Task: estimate the hybrid DFT (HSE06) result for CuAu-ordered Ga0.5Al0.5N.
Answer: theoretical minimum direct band gap 4.217 eV

Q: What does MACE-MPA-0 (machine-learned potential) give for NaAcPb2Se2S2 [Imm2]?
A: The atomic volume is 28.6 Å³ per atom.

Task: estimate the DFT (r2SCAN) result for ZrFeRhGa [F-43m] (-0.75% biaxial strain in the (001) plane) (remark: without LO-TO splitting).
Answer: ω_max(Γ) 240 cm^-1

Q: What does DFT (LDA) give for RuCuAl [Cmcm]?
A: The electronic DOS in a window of about ±0.2 eV centered on the Fermi energy is 0.815 states/eV per atom.

Q: What does hybrid DFT (HSE06) give for Cd3Sn3BiAs2Sb3 [Cm]?
A: The energy relative to the composition-weighted average of CdSnAsSb and CdSnBiSb in their R3m forms is -2.568 meV atom⁻¹.

Q: What does hybrid DFT (HSE06) give for ordered InP0.8Sb0.2 [Cm] (uniaxially strained by +1% along [100])?
A: The theoretical minimum direct band gap is 0.676 eV, the strain energy is 0.852 meV atom⁻¹ and the tension-positive uniaxial stress is 1.000 GPa.

Task: estimate the LAK result for W3Cr5 [P4/mmm] (remark: doubtful: it includes the strain energy of another functional's geometry).
Answer: E_f 0.41 eV/atom

Q: What does CHGNet 0.3.0+D3(BJ) (machine-learned potential) give for Ba2WO5 [Pnma] (uniaxially strained by +3.6% along [100])?
A: The strain energy is 4.632 meV atom⁻¹ and the tension-positive uniaxial stress is 2.392 GPa.

Task: estimate the DFT-PBEsol result for ordered Mg0.25Hg0.75O [Pmmm].
Answer: atomic volume 13.3 Å³ per atom

Task: estimate the PET-MAD-S 1.6 (machine-learned potential) result for CdHg3Te4 [Amm2].
Answer: atomic volume 37.5 Å³ per atom

Q: What does DFT (r2SCAN) give for In3AlP2Sb2 [Cmm2]?
A: The atomic volume is 28.7 Å³ per atom.

Q: What does MACE-MPA-0 (machine-learned potential) give for CaMnS2O8 [C2/m]?
A: The G_VRH is 30.78 GPa, the modulus of elasticity (Hill average) is 78.21 GPa, the Hill-averaged Poisson ratio is 0.270, the polycrystalline longitudinal sound velocity is 5.798 km s⁻¹, the shear sound speed (polycrystalline) is 3.252 km s⁻¹ and the Debye temperature from elastic constants is 450.9 K.

Q: What does vdW-DF-cx give for YScGe [P4/nmm]?
A: The atomic volume is 22.5 Å³ per atom.

Task: estimate the hybrid DFT (HSE06) result for InGa2Al3Sb6 [P3m1].
Answer: theoretical E_gap 0.62 eV

Task: estimate the DFT (r2SCAN) result for Y3LuCo4 [Cm] (2.5 GPa).
Answer: lowest optical phonon frequency at Γ (imaginary shown as negative) 84.99 cm^-1

Task: estimate the DFT (r2SCAN) result for CaLuZn [I4mm].
Answer: ρ(300 K) 33.8 μΩ-cm

Task: estimate the PBE0+SOC result for Cd5SSe3Te [R3m] (uniaxially strained by +1.2% along [11-20]).
Answer: atomic volume 29.5 Å³ per atom

Q: What does r2SCAN+D3(BJ) give for ordered Sr0.25Ca0.75S [P4/mmm] (uniaxially strained by +0.75% along [110]) (remark: without LO-TO splitting)?
A: The ω_max(Γ) is 297 cm^-1.

Task: estimate the DFT-PBEsol result for CaRhP [I41md] (remark: without LO-TO splitting).
Answer: ω_max(Γ) 372 cm^-1

Task: estimate the PET-OMat-S (machine-learned potential) result for CdHg4Zn3Te8 [R3m].
Answer: bulk modulus B0 36 GPa

Task: estimate the DFT-PBEsol result for YCuAu2 [I4/mmm].
Answer: theoretical E_gap 0.00 eV

Task: estimate the B1WC result for ordered MgS0.25Te0.75 [Amm2].
Answer: theoretical E_gap 2.51 eV

Q: What does WC give for ordered In0.8Al0.2N [Imm2] (uniaxially strained by -1.2% along [010]) (remark: doubtful: the gap is so narrow that the bands may be crossed or inverted)?
A: The theoretical E_gap is 0.03 eV.

Q: What does BEEF-vdW give for kesterite-type Cu2ZnGeTe4?
A: The E_f is -0.19 eV/atom.